Calculated properties

formula	system	method	remark	Bader charge of the molecule [e]	longest bond length in the molecule [Å]	largest displacement of an atom of the glass [Å]	strain energy of the glass [eV]
amorphous CaMgSi2O6	one H2O molecule, at one cell's lowest site, centred 2.2 Å from the nearest atom of the undisturbed glass, closest contact H to O 1.43 Å, at rest	r2SCAN+rVV10	a learned potential made the glass; for the intact gas, which may also react with the glass	-0.07	1.035	0.29	0.47